Simulation summary

We ran RPBE on rescaled r2SCAN geometries on an extra O atom in amorphous Ti38B25N37 (in one cell, at the highest saddle of the easiest endless path, with nearby atoms B 1.39, Ti 1.92, Ti 1.99 Å away, without zero-point energy) (remark: not checked against measurements; a cell of the glass isn't fully settled; the settled glass's own saddles weren't calculated, which makes the barrier unsure; for H in metallic glasses such barriers are mostly above the measured ones; a learned potential made the glass) and found that its E_a per atom for permeation from triplet O₂(g) is -1.39 eV and its diffusion activation energy is 2.56 eV.
We ran CCSD(T)//ωB97X-D3(BJ) on the gas-phase dissociative electron attachment e⁻ + ZnMe(OAc) → Zn(OAc) + CH3⁻ (remark: not checked against measurements) and found that its thermochemical threshold at 0 K is 3.16 eV.